bare W(110), reaction Hf(NMe2)4 → C8H23HfN4* + H* (by C-H scission; Hf(NMe2)4 = tetrakis(dimethylamido)hafnium) at a full inhibitor layer of N,N-dimethylaniline (bound by PhNMe2 → C8H10N* + ½ H2; 2.0 per nm²), less one molecule per cell,, 1.48 nm² cell by r²SCAN+rVV10 → reacting C-H distance at the transition state 1.44 Å, reacting H-W distance at the transition state 1.79 Å, reacting C-W distance at the transition state 2.48 Å
clean ruthenium (0001) surface, reaction Hf(OiPr)4 → C12H27HfO4* + H* (by C-H scission; Hf(OiPr)4 = tetraisopropoxohafnium) at a full inhibitor layer of (dimethylamino)trimethylsilane (bound by SiMe3(NMe2) → SiC5H14N* + ½ H2; 1.9 per nm²), slab cell with a surface area of 1.57 nm² by r²SCAN+rVV10 (remark: an unconfirmed saddle; the inhibitors move aside, over an unknown barrier) → reacting C-H distance at the transition state 1.53 Å, reacting H-Ru distance at the transition state 2.71 Å, reacting C-Ru distance at the transition state 2.29 Å